Calculated properties

compound; symmetry; method; distance to the next valence band [eV]
titanium tin fluoride (TiSnF6); No. 15; r2SCAN; 0.30
C10H8O8Zn; No. 15; r2SCAN+rVV10; 0.00
rubidium lithium barium bromide (Rb2LiBaBr5); No. 36; r2SCAN+rVV10; 0.00
CePH; No. 194; r2SCAN; 0.59